Calculated properties

formula, space group, method, resistivity at 300 K [μΩ cm]
Sc6Te2S, No. 14, GGA-PBEsol, 176.2
NbGeSb, No. 129, r²SCAN, 37.6
Mg2Pd7Hg3, I4/mmm, r²SCAN, 10.5
SmZn2, No. 74, r²SCAN, 57.0
Ti5ON4, No. 71, GGA-PBEsol, 24.5
AcIr2Sn2, No. 129, r²SCAN, 44.6
NdGeSi, No. 74, r²SCAN, 26.5
ScNi2Si2, No. 139, r²SCAN, 16.0
hexagonal Pd2Ge, No. 189, r²SCAN, 16.6
NiRhBe2, Fm-3m, GGA-PBEsol, 3.8
B2 HfRu, Pm-3m, r²SCAN, 5.6
Ho2Pt6B, No. 166, r²SCAN, 32.8